BaCuSn in C2/m, no. 12 was studied in PBEsol, where its min. optical phonon freq. at Γ (imag. as negative) equals 36.86 cm⁻¹.
Within PET-OMAD-S (machine-learned potential), a V(Au)⁰ center (next to 1 Au and 2 Ga) in Sr2Au3Ga in Pmm2, no. 25 (24-atom host supercell, chemical potentials taken from the elemental phases) is found to have a ΔE_f of 1.50 eV.
Within HSE06, MgAl2SnO6 in R3, no. 146 is found to have a direction-averaged hole mass m_h (harmonic mean) of 1.696 m₀.
A (100) film of CsVS3 (around 10 Å in thickness, indices relative to the ordered structure's axes, outermost S exchanged for O) was studied in r²SCAN, where its computed E_g equals 0.29 eV.
LaAu2AgAl2 in P-3m1, no. 164 was studied in r²SCAN, where its cell length a equals 4.433 Å, its length of lattice vector c equals 7.240 Å, its mass density equals 9.363 g/cm^3, its nearest-neighbor distance averaged over all atoms equals 2.742 Å and its min. internuclear distance equals 2.591 Å.
The (010) surface of K2CdSbH in P21/m (9.6 Å film) was studied in HSEsol, where its ionization potential (IP) equals 3.70 eV.
A (001) film of LaPdIn2 (thickness ~11 Å, Zn replacing the outermost In atoms) was studied in rev-vdW-DF2, where its computed E_g equals 0.00 eV.
Within PBEsol, a (10-10) film of YbZnPb (thickness ~8 Å, Cd replacing the outermost Zn atoms) (remark: doubtful) is found to have a N(E) within ~0.2 eV of E_F of 2.521 states/eV per atom.
Within HSE06, Na2ZrGe2SO6 in P1, no. 1 (dopants on nearby sites) is found to have a cell length a of 5.707 Å, a b of 7.089 Å, a length of lattice vector c of 9.894 Å and a closest separation of the S atom pair of 3.065 Å.
Within vdW-DF3-opt1, Au2LiPO4 in I-4, no. 82 is found to have a computed E_g of 0.00 eV.
Within PET-OMat-S (machine-learned potential), Ti9AlGa5 in Cm, no. 8 is found to have a polycrystalline transverse sound velocity of 2.680 km/s and a θ_D from elastic constants of 353.5 K.
A Pb(As) center in LiRaAgAs2 in I-4m2, no. 119 (1 of 10 replaced) was studied in SOGGA11, where its ΔE_sub equals 1.05 eV.